Computed values

r²SCAN predicts that La6Zn7 (R-3m, No. 166) has an optical dielectric constant (real part, 633 nm) of -16 and an imaginary part of the relative permittivity at 633 nm of 24.

r²SCAN predicts that Sr2Pd2Au (Immm, No. 71) has an optical dielectric constant (real part, 633 nm) of -3.0 and an imaginary part of the relative permittivity at 633 nm of 12.

r²SCAN gives Ti2CS (P63/mmc, No. 194) an optical dielectric constant (real part, 633 nm) of 0.30 and an imaginary part of the relative permittivity at 633 nm of 14.

r²SCAN gives LaCu2Zn (R3m) an optical dielectric constant (real part, 633 nm) of -11 and an imaginary part of the relative permittivity at 633 nm of 14.

r²SCAN predicts that BaIr2GaP (I4mm, No. 107) has an optical dielectric constant (real part, 633 nm) of 2.2 and an imaginary part of the relative permittivity at 633 nm of 15.

r²SCAN predicts that Ba3Rh2Sn4 (C2/m, No. 12) has an optical dielectric constant (real part, 633 nm) of 2.4 and an imaginary part of the relative permittivity at 633 nm of 15.

r²SCAN gives CuPtAsS2 (Cmc21, No. 36) an optical dielectric constant (real part, 633 nm) of 9.1 and an imaginary part of the relative permittivity at 633 nm of 15.

r²SCAN gives Ca2Pd4AlSn3 (P-4m2, No. 115) an optical dielectric constant (real part, 633 nm) of -8.5 and an imaginary part of the relative permittivity at 633 nm of 11.

r²SCAN predicts that Ag8Al3 (C2/m, No. 12) has an optical dielectric constant (real part, 633 nm) of -13 and an imaginary part of the relative permittivity at 633 nm of 12.

r²SCAN predicts that Y2Mg3Cu9 (C222, No. 21) has an optical dielectric constant (real part, 633 nm) of -13 and an imaginary part of the relative permittivity at 633 nm of 11.

r²SCAN predicts that V2AuGa (P4/mmm, No. 123) has an optical dielectric constant (real part, 633 nm) of 11 and an imaginary part of the relative permittivity at 633 nm of 18.

r²SCAN predicts that LaAg5Al7 (Imm2) has an optical dielectric constant (real part, 633 nm) of -5.1 and an imaginary part of the relative permittivity at 633 nm of 31.

r²SCAN gives TaNb2In (Cmmm) an optical dielectric constant (real part, 633 nm) of 0.96 and an imaginary part of the relative permittivity at 633 nm of 22.

r²SCAN gives LaMg2Ni2 (C2/m, No. 12) an optical dielectric constant (real part, 633 nm) of -5.6 and an imaginary part of the relative permittivity at 633 nm of 17.

r²SCAN gives Ti2AgAu (Pmma, No. 51) an optical dielectric constant (real part, 633 nm) of -6.6 and an imaginary part of the relative permittivity at 633 nm of 30.

r²SCAN predicts that TiN (R3m, No. 160) has an optical dielectric constant (real part, 633 nm) of -5.4 and an imaginary part of the relative permittivity at 633 nm of 17.